| compound | symmetry | method | remark | magnetic moment [μB/atom] |
|---|---|---|---|---|
| Ba2PCl | R-3m | r2SCAN+rVV10 | - | 0.00 |
| CsSb4O6Cl | P6/mmm | rev-vdW-DF2 | - | 0.00 |
| zinc-blende GaN | F-43m | HSE06 hybrid DFT | - | 0.00 |
| Ag2BaSiSe4 | I222 | r2SCAN meta-GGA | - | 0.00 |
| BiSbO2S | Cmcm | r2SCAN meta-GGA | - | 0.00 |
| LiPF6 | P21/c | r2SCAN+rVV10 | - | 0.00 |
| I2O5 | Pbcn | r2SCAN+D4 | - | 0.00 |
| Sb2SiS2F6 | C2 | r2SCAN+rVV10 | - | 0.00 |
| Y2TeSe3 | Imm2 | r2SCAN meta-GGA | - | 0.00 |
| 2H-MoTe2 | P63/mmc | r2SCAN+rVV10 | - | 0.00 |
| ZnAl2P4 | Pna21 | r2SCAN meta-GGA | - | 0.00 |
| Zn2Ga2Te5 | Imm2 | r2SCAN meta-GGA | - | 0.00 |
| CaPd3P | Pm-3m | GGA-PBEsol | - | 0.00 |
| BaSrBiTaO6 | R3 | HSE06 hybrid DFT | - | 0.00 |
| Na3AuN4 | P-3m1 | r2SCAN meta-GGA | the magnetic order is undecided | 0.08 |
| YAgAl2 | R-3m | r2SCAN meta-GGA | - | 0.00 |
| Na6As | R-3m | GGA-PBEsol | - | 0.00 |
| Ag3PO4 | Pmn21 | r2SCAN+rVV10 | - | 0.00 |
| CaTi4CN4 | R-3m | r2SCAN meta-GGA | - | 0.00 |
| Os4AlSi3 | Im-3m | r2SCAN meta-GGA | - | 0.00 |
| Y2Bi2Te3 | R-3m | r2SCAN+D4 | - | 0.00 |
| LiNbSiAs | P4/nmm | r2SCAN meta-GGA | - | 0.00 |
| Na2LiAuSe2 | Ibam | r2SCAN meta-GGA | - | 0.00 |
| Mg2ZnSb2 | P3m1 | r2SCAN+rVV10 | - | 0.00 |
| NaLi5Sb2 | P-4m2 | r2SCAN meta-GGA | - | 0.00 |
| ScS | P63/mmc | r2SCAN+rVV10 | - | 0.00 |
| Zn(OH)Br | P21 | r2SCAN+rVV10 | - | 0.00 |
| LaCCl | C2/m | r2SCAN meta-GGA | - | 0.00 |
| LiTc2B2 | P4/mbm | GGA-PBEsol | - | 0.00 |
| KNaAl4Ge2 | P4/nmm | r2SCAN meta-GGA | - | 0.00 |
| Cs2KAsF6 | Fm-3m | r2SCAN+rVV10 | - | 0.00 |
| Li5Cu5Zn6Ga4 | I-4 | r2SCAN meta-GGA | - | 0.00 |